Calculated properties

We ran ωB97M-V/SMD//B3LYP-D4 with no outer waters on aqueous [Co(C2H7O7P2)(H2O)4]⁺ (octahedral, quartet, ligand bound by 2 phosphoryl O, protonated at alcohol O and phosphoryl O ×3; ligand, in any protonation state: 1-hydroxyethane-1,1-diphosphonate) and found that its Co partial atomic charge (IAO) is 1.43 e, its intrinsic atomic orbital charge on the 1-hydroxyethane-1,1-diphosphonate ligand is -0.79 e, its average net charge per water ligand from IAO population analysis is 0.09 e, its most positive H atomic charge (IAO) is 0.444 e and its Co spin population is 2.80. When the aqueous [Co(NH₃)₆]²⁺ ion (quartet state, octahedral geometry) is calculated with ωB97M-V/SMD//B3LYP-D4 with no outer waters, the Co partial atomic charge (IAO) is 1.36 e, the mean IAO charge per ammine ligand is 0.11 e, the most positive H atomic charge (IAO) is 0.324 e and the Co spin population is 2.76. When the aqueous [Co(C₇H₆N₂)(H₂O)₅]²⁺ ion (octahedral, quartet, ligand bound by 1 ring N, protonated at ring N; ligand, in any protonation state: benzimidazole) is calculated with ωB97M-V/SMD//B3LYP-D4 with no outer waters, the Co partial atomic charge (IAO) is 1.42 e, the intrinsic atomic orbital charge on the benzimidazole ligand is 0.14 e, the average net charge per water ligand from IAO population analysis is 0.09 e, the most positive H atomic charge (IAO) is 0.434 e and the Co spin population is 2.79. When [Co(C₃H₆NO₃)(H₂O)₄]⁺(aq) (octahedral, quartet, ligand bound by 1 amine N and 1 carboxyl O, protonated at alcohol O; ligand, in any protonation state: L-serinate) is calculated with ωB97M-V/SMD//B3LYP-D4 with no outer waters, the Co partial atomic charge (IAO) is 1.41 e, the intrinsic atomic orbital charge on the L-serinate ligand is -0.67 e, the average net charge per water ligand from IAO population analysis is 0.07 e, the most positive H atomic charge (IAO) is 0.433 e and the Co spin population is 2.78. When [Co(C₂H₂O₂S)(H₂O)₄] in water (octahedral, quartet, ligand bound by 1 carboxyl O and 1 thiol S; ligand, in any protonation state: thioglycolate) is calculated with ωB97M-V/SMD//B3LYP-D4 with no outer waters, the Co partial atomic charge (IAO) is 1.32 e, the intrinsic atomic orbital charge on the thioglycolate ligand is -1.61 e, the average net charge per water ligand from IAO population analysis is 0.07 e, the most positive H atomic charge (IAO) is 0.430 e and the Co spin population is 2.75. We ran ωB97M-V/SMD//B3LYP-D4 with no outer waters on [Co(C₅H₁₀NO₂S)(H₂O)₃]⁺(aq) (octahedral, quartet, ligand bound by 1 amine N, 1 carboxyl O and 1 thioether S; ligand, in any protonation state: L-methioninate) and found that its Co partial atomic charge (IAO) is 1.35 e, its intrinsic atomic orbital charge on the L-methioninate ligand is -0.61 e, its average net charge per water ligand from IAO population analysis is 0.09 e, its most positive H atomic charge (IAO) is 0.435 e and its Co spin population is 2.76. When [Co(C₆H₅O₇)(H₂O)₃] in water (octahedral, singlet, ligand bound by 1 alcohol O and 2 carboxyl O, protonated at carboxyl O; ligand, in any protonation state: citrate) is calculated with ωB97M-V/SMD//B3LYP-D4 with no outer waters, the Co partial atomic charge (IAO) is 1.45 e, the intrinsic atomic orbital charge on the citrate ligand is -1.97 e, the average net charge per water ligand from IAO population analysis is 0.17 e and the most positive H atomic charge (IAO) is 0.446 e. When [CoF₄]²⁻(aq) (tetrahedral, quartet) is calculated with ωB97M-V/SMD//B3LYP-D4 with no outer waters, the Co partial atomic charge (IAO) is 1.45 e, the average intrinsic atomic orbital (IAO) charge per F ligand is -0.86 e and the Co spin population is 2.78.